Calculated properties

Compound; Symmetry; Case; Theory; Remark; Result
rhombohedral AuAlS₂; R-3m; -; optB88-vdW; -; hole eff. mass (directional harmonic avg.) 0.636 m_0
tetragonal HfMn₂Pt₉; P4/mmm; Ag_{Pt} (site 4 of 4), Ag doping level: 11.1%; r2SCAN; -; "DOS within ~0.4 eV of E_F 0.544 states/eV per atom; electron spin polarization in an energy window around E_F 18.95 %; M_tot per cell 9.211 Bohr magnetons; highest spin magnetic moment among all atomic sites 4.218 Bohr magnetons"
BaAuO2; C2/m; (110) surface, 14.7 Å film; r2SCAN+D3(BJ)-ATM; -; electron work function 5.37 eV
tetragonal Hf₂IrNi₃Si₄; P-4m2; Al_{Ni} (8-fold site), substitution level 1/12; r2SCAN+rVV10; -; substitution energy 0.77 eV
hexagonal MgCdZnS₃; P6₃mc; -; PBEsol; -; V/N 22.1 Å³/atom
tetragonal KHBr₂; I4/mcm; -; PBEsol; -; formation energy -1.15 eV per atom
cubic PdCu₄Sb; F-43m; V_{Cu}×, supercell size: 24 atoms, reference: pure elements; r2SCAN+SOC; -; formation energy 0.61 eV
YSi2; P6/mmm; Sn substituting for Y, 1 in 8; HSE06; -; substitution energy 3.89 eV
monoclinic TaW₂Mo₈; C2/m; (001) facet, 11.9 Å thick; PET-OMat-S (machine-learned potential); -; γ_surf 3.28 J/m^2
trigonal VMoC; P3m1; (11-20) facet, 5.9 Å thick; BEEF-vdW; -; DOS within ~0.2 eV of E_F 0.984 states/eV per atom
monoclinic ordered Sn₀.₄₃₇₅Ge₀.₃₇₅Si₀.₁₈₇₅; Pm; Pb_{Sn} (site 1 of 7), substitution level 1/14; PBEsol; -; substitution energy 0.60 eV
monoclinic Mn₃Al₉Ga; Cc; dopants on mutually distant sites; LDA; -; "DOS within ~0.4 eV of E_F 0.539 states/eV per atom; electron spin polarization in an energy window around E_F -3.11 %; M_tot per cell 7.82 Bohr magnetons; highest spin magnetic moment among all atomic sites 1.637 Bohr magnetons"
4H-silicon carbide; -; Zn_{Si} (site 2 of 2), substitution level 1/16; HSE06; doubtful: it includes the strain energy of another functional's geometry; substitution energy 5.08 eV
orthorhombic Cs₂CdPb; Cmcm; -; r2SCAN; -; hole eff. mass (directional harmonic avg.) 0.757 m_0
orthorhombic ordered In₀.₄Al₀.₆Sb; Imm2; (100) facet, 8.9 Å thick; sX-LDA; -; electron affinity χ 4.08 eV
Ba2MgAu6Si; R-3m; In substituting for Au, 1 in 18; r2SCAN; -; DOS within ~0.4 eV of E_F 0.399 states/eV per atom